## reaction Ru(EtCp)(dmpd)* → Ru(dmpd)* + (EtCp)* on Ru(0001) precovered with 1.3 (EtCp) per nm², 1.59 nm² cell, dmpd: 2,4-dimethylpentadienyl
harmonic transition-state theory on r²SCAN+rVV10//rev-vdW-DF2 results
remark: the same calculation in rev-vdW-DF2 missed its lab check on clean surfaces' barriers; DFT didn't follow the whole path; the saddle is mainly another motion than the bond's breaking; may be too fast, as any rise to the separated fragments isn't counted
log10 of the rate constant of the forward reaction in s⁻¹ at 200 °C: 0.7
log10 of the rate constant of the forward reaction in s⁻¹ at 300 °C: 2.8
log10 of the rate constant of the forward reaction in s⁻¹ at 400 °C: 4.3

## the reaction Mo((CH3)3CN)2(N(CH3)2)2* + O* → Mo(CH3C(CH2)(CH3)N)((CH3)3CN)(N(CH3)2)2* + OH* on Mo(110)
harmonic transition-state theory on rev-vdW-DF2 results
remark: this method missed its lab check on barriers
log10 of the forward reaction rate per site in s⁻¹ at unit coverages and 200 °C: -2.6
log10 of the forward reaction rate per site in s⁻¹ at unit coverages and 300 °C: 0.1
log10 of the forward reaction rate per site in s⁻¹ at unit coverages and 400 °C: 2.0
common logarithm of the rate constant of the back reaction in s⁻¹ per site, at 300 °C and unit coverages: 6.0